Formula	Space group	System	Method	Lattice constant a [Å]	Lattice constant c [Å]	Mean distance from the doped site to its 14 nearest neighbours [Å]	Change in volume per atom [%]
Pt3Ni4Ge4	#156	Fe incorporated on the Pt sublattice (Fe_{Pt}) (14-fold site), 1-in-9 replacement	r²SCAN	3.951	11.41	2.681	-0.872